DFT results

When HgAlInSe4 [I-4] is calculated with r2SCAN (remark: doubtful: it includes the strain energy of another functional's geometry), the formation energy referenced to the I-4 phases of HgIn2Se4 and HgAl2Se4 is -0.949 meV atom⁻¹.